Within r2SCAN meta-GGA, ScHfPt [Pnma] is found to have a real part of the dielectric constant at a wavelength of 633 nm of 4.2 and an imaginary part of the dielectric function at 633 nm of 17.
Hf3Zr3PtBi2 [P-62m] was studied in r2SCAN meta-GGA, where its reflectivity at 450 nm equals 46 %, its reflectivity at 550 nm equals 54 %, its reflectivity at 633 nm equals 55 % and its reflectivity at 650 nm equals 56 %.
Within HSE06 hybrid DFT, K2MgCuH5 [Cmc21] is found to have a calculated bandgap energy of 3.5 eV.
Within r2SCAN meta-GGA, SrRuGa [P4/nmm] is found to have a plasma frequency of 3.18 eV, an rms electron group velocity at E_F of 4.18 ×10⁵ m/s, a ρ·λ of 20.7 ×10⁻¹⁶ Ω m², a lowest Drude plasma frequency of 2.40 eV, a largest principal plasma frequency of 3.50 eV and a product of bulk resistivity and mean free path (ρ_0λ) along the optimal axis of 17.1 ×10⁻¹⁶ Ω m².
Within r2SCAN meta-GGA, PaTcIn [C2/m] is found to have a L* of 77, a CIE a* of 1, a yellowness (b*) of 2 and a C* of 2.
Within r2SCAN meta-GGA, V3CS3 [P21/m] is found to have a principal EFG component V_zz at the C site of 0.46 ×10²¹ V/m² and a η of the EFG at C of 0.69.
Within r2SCAN meta-GGA, alpha-AlAsO4 is found to have an absolute value of eQV_zz/h at the arsenic nucleus of 10.3 MHz and a highest-frequency As NQR line of 5.74 MHz.
Within r2SCAN meta-GGA, LaYGa2 [P4/mmm] is found to have a Ga 4s orbital occupancy per atom of 1.2, a centroid of the occupied Ga 4s PDOS (E_F = 0) of -6.12 eV, a Ga 4p orbital occupancy per atom of 2.0 and a centroid of the occupied Ga 4p PDOS (E_F = 0) of -1.74 eV.
Within r2SCAN meta-GGA, VNi9Al2 [P4/mmm] is found to have an atomic volume of 11 Å3/atom.
Within r2SCAN+U, MgCoF5 [Immm] is found to have a principal EFG component V_zz at the Mg site of -3.02 ×10²¹ V/m², a η of the EFG at Mg of 0.72, an absolute value of eQV_zz/h at the magnesium nucleus of 14.5 MHz, a highest-frequency Mg NQR line of 4.02 MHz, a principal EFG component V_zz at the Co site of 22.7 ×10²¹ V/m² and a η of the EFG at Co of 0.14.
Within r2SCAN meta-GGA, Co2Rh3Pt3 [Pmmm] is found to have a ρλ along the worst axis of 7.32 ×10⁻¹⁶ Ω m² and a degree of spin polarization of the current of 13 %.
MgIrAgZn [F-43m] was studied in r2SCAN meta-GGA, where its plasma frequency equals 6.70 eV, its rms electron group velocity at E_F equals 8.95 ×10⁵ m/s and its ρ·λ equals 10.3 ×10⁻¹⁶ Ω m².
La4Ti9Si4O30 [C2/m] was studied in r2SCAN+U, where its volume magnetization μ_0M equals 0.084 T and its spin polarization at E_F equals 100 %.
Within r2SCAN meta-GGA, RbNiUS4 [P21/m] is found to have an abs(m_spin) on Ni (SOC) of 0.93 μ_B and an abs(m_spin) on U (SOC) of 1.42 μ_B.
Within r2SCAN meta-GGA, TaCuSn2 [P4/nmm] is found to have an average Bader volume of Ta of 17.6 Å³, an average Bader volume of Cu of 13.8 Å³ and an average Bader volume of Sn of 21.4 Å³.
RbSr2CdF8 [Pmmm] was studied in r2SCAN shifted to the HSE06 gap, where its calculated energy difference ΔE (absorption onset minus band gap) equals 0.51 eV, its photon energy hν at the 10 per micron onset of direct absorption equals 5.61 eV, its direct absorption coefficient at 589 nm equals 0.00 per μm and its photovoltaic efficiency limit of a 0.5 μm film from direct optical transitions equals 4.4 %.